Simulation summary

GeS2 (amorphous), one Kr atom, at one cell's bottleneck, in a ring of 12 Ge and 12 S atoms, centred 2.74 Å from the nearest atom of the undisturbed glass, closest contact Kr to S 3.21 Å | r²SCAN+rVV10 (remark: a learned potential made the glass) | length of the jump through the saddle point: 3.9 Å | largest net atomic displacement in the glass network on barrier crossing: 0.3 Å | hopping barrier for that one jump from its shallower minimum, using coarser settings: 0.28 eV | saddle-point energy of that single hop relative to its lower-energy endpoint (lower-precision settings): 0.36 eV